At the SevenNet-0 (machine-learned potential) level, Cd substituting for Ag in BaScAgS2Se (Cmcm) (1 in 6) shows a substitutional energy of -0.35 eV.
At the r2SCAN level, an oxygen dopant on a chlorine site in CuH3NCl (#199) (1 in 8) shows a substitutional energy of 1.87 eV.
According to r²SCAN+SOC, a mercury dopant on a gallium site in Ca3GaO (#221) (1 in 7) (remark: doubtful: it includes the strain energy of another functional's geometry) has a substitutional energy of -0.34 eV.
According to r2SCAN, Cl substituting for Se (next to 1 Hg and 3 Mg) in MgHgSe2 (Pmn21) (1 in 16) has a substitutional energy of -0.07 eV.
According to HSE06, a copper dopant on an iridium site (6-fold site) in Mn4Ir7Ge6 (#229) (1 in 14) (remark: not the ground state; doubtful: it includes the strain energy of another functional's geometry) has a substitutional energy of 2.20 eV.
At the rVV10 level, a chlorine dopant on a sulfur site (site 3 of 3) in ZrSn2S3Se3 (#156) (1 in 12) shows a substitutional energy of -0.60 eV.
According to PET-MAD-S 1.6+D3(BJ) (machine-learned potential), Ta substituting for Hf in HfZr4Zn5 (P4/mmm) (1 in 4) has a substitutional energy of 0.67 eV.
According to r²SCAN+SOC, an antimony dopant on a tin site in Sc6PtSn2 (#157) (1 in 12) (remark: doubtful: it includes the strain energy of another functional's geometry) has a substitutional energy of -0.63 eV.